Calculations on Sc5Ti2B8C2H2 in R-3m, #166 with r2SCAN, for its lowest face yield an E_surf of 0.48 J/m^2 and a workfunction ϕ of 4.34 eV. With PBEsol, for its lowest face, we obtain for Sc8HfB12N2F in R3m an E_surf of 0.24 J/m^2 and a workfunction ϕ of 4.06 eV. With r2SCAN, for its lowest face, we obtain for BaNbReO7 in R-3, #148 an E_surf of 0.17 J/m^2 and an ionization potential of the surface of 9.56 eV. Calculations on plumbic oxide in P-1, #2 with r2SCAN, for its lowest face yield an E_surf of 0.25 J/m^2. With r2SCAN, for its lowest face, we obtain for SrThPt4 in F-43m, #216 an E_surf of 1.00 J/m^2 and a workfunction ϕ of 2.88 eV. With r2SCAN, for its lowest face, we obtain for Y5TaN6 in C2/c, #15 an E_surf of 1.18 J/m^2 and a workfunction ϕ of 1.59 eV. Calculations on BaTi2AlO in P4/nmm with r2SCAN, for its lowest face yield an E_surf of 0.22 J/m^2 and a workfunction ϕ of 2.41 eV. Calculations on LaY5HgN6 in P4/nmm with r2SCAN, for its lowest face yield an E_surf of 0.27 J/m^2 and a workfunction ϕ of 3.86 eV. With r2SCAN, for its lowest face, we obtain for GaB6 in C2/m, #12 an E_surf of 0.63 J/m^2 and a workfunction ϕ of 4.60 eV. With r2SCAN+rVV10, for its lowest face, we obtain for In2V3Cl8 in P6_3/mmc, #194 an E_surf of 0.09 J/m^2. With r2SCAN, for its lowest face, we obtain for MgNb2CO2 in P-3m1 an E_surf of 1.28 J/m^2 and a workfunction ϕ of 2.69 eV. Calculations on CsCu5AuP2 in P4/mmm, #123 with r2SCAN, for its lowest face yield an E_surf of 0.32 J/m^2. Calculations on CsRbY2Ti3O10 in P-1, #2 with r2SCAN, for its lowest face yield an E_surf of 0.06 J/m^2 and an ionization potential of the surface of 2.89 eV. Calculations on Ni3Mo4O15 in P-1 with r2SCAN+U+rVV10, for its lowest face yield an E_surf of 0.45 J/m^2 and an ionization potential of the surface of 8.63 eV. Calculations on RbTlCa6Nb16O32 in P2 with r2SCAN, for its lowest face yield an E_surf of 0.26 J/m^2 and a workfunction ϕ of 2.06 eV. Calculations on Rh in Amm2 with PBEsol, for its lowest face yield an E_surf of 1.35 J/m^2 and a workfunction ϕ of 4.86 eV. As measured, Rh (phase not stated) has a work function of 4.8 eV (Richardson constant also fitted, thermionic emission).